{"compound": "zinc-blende carborundum", "system": "vanadium substitutional on Si, 3C polytype, charge -1, spin 1, about Td symmetry, nucleus: Si with 4 C at 1.88 to 1.89 Å, 4.35 Å from the atom with the most spin, mean of 6 alike", "method": "DD-PBE0 on HSE06 geometries", "Voronoi spin population of the atom [electrons]": 0.000}
{"compound": "polar orthorhombic hafnium(IV) oxide", "space_group": "Pca2_1, no. 29", "system": "Al substitutional on Hf adjacent to an O vacancy, charge 0, spin 1/2, on the O site with 4 Hf at a mean 2.18 Å, about C1 symmetry, nucleus: Hf with 6 O at 2.03 to 2.22 Å, 3.5 Å from the atom with the most spin", "method": "r2SCAN on HSE06 geometries", "remark": "the electron may be partly the host's own", "Voronoi spin population of the atom [electrons]": 0.210}